DFT (PBEsol) predicts that the (11-20) surface of Ga2Al3As5 (space group Cm) (8.0 Å film) has an ionisation energy of 5.23 eV. DFT (PBEsol) gives Cd2HgSeTe2 (space group P3m1) an elastic constant C44 of 11.99 GPa, a ν (Hill average) of 0.359, a polycrystalline longitudinal elastic wave velocity v_l of 3.094 km s⁻¹, an aggregate shear-wave velocity V_S of 1.449 km s⁻¹ and a θ_D^el of 152.3 K. DFT (r2SCAN) gives a neutral vacant O site (VO) in nickel(II) metaphosphate (NiP2O6) (space group P-31m) (27-atom simulation cell, with respect to the elemental phases) (remark: not the ground state; doubtful: it includes the strain energy of another functional's geometry) a ΔE_f of 5.52 eV. DFT (PBEsol) predicts that a thin film exposing the (001) face of tungsten silicide (WSi2) (≈8 Å thick, Si → Ge substitution at the outermost Si sites) has a D(E) averaged from about 0.2 eV below to about 0.2 eV above E_F of 0.560 states/eV per atom. DFT (r2SCAN) predicts that a Ge dopant on an Al site (GeAl) (next to 3 P and 1 Sb) in In4Al2P3Sb3 (space group Cm) (25% Ge doping) has a lattice parameter a of 15.97 angstrom, a lattice constant b of 4.323 angstrom, a lattice parameter c of 10.24 angstrom, a ⟨d⟩ from the doped site to its 4 NNs of 2.617 angstrom and a lattice volume change on a per-atom basis of 0.664 %. DFT (PBE) predicts that a thin film exposing the (0001) face of CrSn2 (≈7 Å thick, Cr → W substitution at the outermost Cr sites) (remark: doubtful) has a D(E) averaged from about 0.2 eV below to about 0.2 eV above E_F of 0.776 states/eV per atom. DFT (LDA) gives Al3InO6 (space group R3) a formation energy from the elements of -3.05 eV atom⁻¹. PET-OMAD-S+D3(BJ) (machine-learned potential) gives InGaSe2 (space group P63mc) an isotropic shear modulus μ (Hill approximation) of 16.35 GPa, a Young's modulus E in the Hill approximation of 42.42 GPa, an elastic constant C11 of 75.73 GPa, an elastic constant C12 of 26.94 GPa, an elastic constant C13 of 14.48 GPa and an elastic constant C33 of 56.52 GPa. hybrid DFT (HSE06) gives CsRbMg2Cl6 (space group P-6m2) (remark: doubtful: it includes the strain energy of another functional's geometry) a mixing energy relative to CsMgCl3 and RbMgCl3 in the P63/mmc structure of 1.637 meV/atom. DFT (r2SCAN) gives a (11-20) slab of Ge2SiC (space group P3m1) (8.8-Å-thick slab) an ionisation energy of 4.64 eV. DFT (PBEsol) gives a Cd dopant on an Al site (CdAl) in CuZn2AlSe4 (space group I-42m) (sublattice concentration 1/4) (remark: doubtful) a total magnetization of the cell of 0.150 Bohr magnetons and a largest single-site spin moment (m_max) of 0.027 Bohr magnetons. DFT (PBEsol) gives a Cd dopant on a Tl site (CdTl) in NaTlO2 (space group R-3m) (sublattice concentration 1/7) a lattice parameter a of 3.357 angstrom, a lattice parameter c of 16.49 angstrom, a ⟨d⟩ from the doped site to its 6 NNs of 2.298 angstrom and a lattice volume change on a per-atom basis of -0.716 %. DFT (r2SCAN) predicts that a two-dimensional (2D) nanosheet of 4Ha-niobium(IV) selenide (number of layers: 1) (remark: doubtful: it includes the strain energy of another functional's geometry) has a formation energy from the elements of -0.97 eV atom⁻¹. DFT (LDA) predicts that SrCaH4 (space group Pmc21) has an effective mass of electrons of 0.65 m₀. Experiment gives bulk ZnS (β, F-43m) a band gap of 3.6 eV (0 K). DFT (r2SCAN) predicts that a (110) slab of sphalerite (zinc monosulfide) (9.6-Å-thick slab) has a computed direct band gap of 2.848 eV. DFT (PBEsol) gives Na2CuO2 (space group Immm) a computed band-gap energy of 0.00 eV. DFT (PBEsol) predicts that Na3BaSr2P3 (space group Amm2) has a hole eff. mass (directional harmonic avg.) of 0.310 m₀, an isotropic shear modulus μ (Hill approximation) of 28.05 GPa, a Young's modulus E in the Hill approximation of 67.91 GPa, a frequency of the highest optical mode at Γ in the computed cell of 234.2 cm⁻¹, a mixing energy relative to NaSrP and NaBaP in the P-62m structure of 2.858 meV/atom and a ν (Hill average) of 0.211. DFT (PBE) predicts that neutral antisite Co on the Mo sublattice (CoMo) in MoWCo4 (space group F-43m) (cell size N_atoms = 24) has a D(E) averaged from about 0.4 eV below to about 0.4 eV above E_F of 1.494 states/eV per atom, a spin polarization P close to the Fermi level of -20.57 %, a total magnetization of the cell of 10.07 Bohr magnetons and a largest single-site spin moment (m_max) of 1.249 Bohr magnetons. DFT (PBE) predicts that a Cl dopant on a P site (ClP) in Mo4BCP2 (space group P-3m1) (sublattice concentration 1/8) has a substitution energy of 0.93 eV. DFT (PBE) predicts that a Ti dopant on a Hf site (TiHf) in HfZr2CN2 (space group I4mm) (sublattice concentration 1/5) has a D(E) averaged from about 0.4 eV below to about 0.4 eV above E_F of 0.261 states/eV per atom. DFT (r2SCAN) predicts that a Bi dopant on a Hf site (BiHf) in HfZrTi2O8 (space group Cmm2) (sublattice concentration 1/4) has a lattice parameter a of 6.702 angstrom, a lattice constant b of 6.710 angstrom, a lattice parameter c of 6.242 angstrom, a ⟨d⟩ from the doped site to its 6 NNs of 2.190 angstrom and a lattice volume change on a per-atom basis of 1.380 %. DFT (r2SCAN) gives a two-dimensional (2D) nanosheet of BiSb3Te6 a CBM depth below vacuum of 3.84 eV. DFT (PBEsol) predicts that TaNbRu2 (space group P4/mmm) has a lattice parameter a of 3.031 angstrom and a lattice parameter c of 6.772 angstrom. DFT (PBEsol) gives TiNb5Cr2C4 (space group Pm) a computed band-gap energy of 0.00 eV.